DFT results

## sublimation 1/2 Cd2(S2CNEt2)4(s) → CdC10H20N2S4(g), molecular crystal, space group P21/c, Z = 2 in the primitive cell
r2SCAN+rVV10//rev-vdW-DF2 results
remark: the same calculation in rev-vdW-DF2 missed its lab check on differences between like compounds
static sublimation energy (no vibrations): 174.8 kJ/mol
sublimation enthalpy at 298 K: 171.3 kJ/mol

## solid Zr(C6H8B)(C7H7) (C6H8B has SMILES CB1C=C[CH-]C=C1, C7H7 has SMILES C1=CC=C[CH-]C=C1), 8-formula-unit primitive cell of the Pbca molecular solid
r2SCAN-D4//rev-vdW-DF2 results
remark: the same calculation in rev-vdW-DF2 missed its lab check on differences between like compounds
static sublimation energy (no vibrations): 102.0 kJ/mol
sublimation enthalpy at 298 K (estimated as the static energy minus 2RT): 97.0 kJ/mol
D4 dispersion part of the static sublimation energy: 59.7 kJ/mol

## sublimation 1/2 Cu2(C10H17N2)2(s) → CuC10H17N2(g) (C10H17N2 has SMILES CC1(C)CC2CC(C)(C)[N-]C2=N1), 4-formula-unit primitive cell of the Pbca molecular solid
r2SCAN-D4//rev-vdW-DF2 results
remark: the same calculation in rev-vdW-DF2 missed its lab check on differences between like compounds
static sublimation energy (no vibrations): 363.0 kJ/mol
sublimation enthalpy at 298 K: 356.5 kJ/mol

## solid Au(C9H18N2)(hmds) (C9H18N2 has SMILES CC(C)N1[C-]=[N+](C(C)C)CC1), molecular crystal, space group C2/c, Z = 2 in the primitive cell
r2SCAN+rVV10//rev-vdW-DF2 results
remark: the same calculation in rev-vdW-DF2 missed its lab check on differences between like compounds
static sublimation energy (no vibrations): 151.1 kJ/mol
sublimation enthalpy at 298 K (estimated as the static energy minus 2RT): 146.1 kJ/mol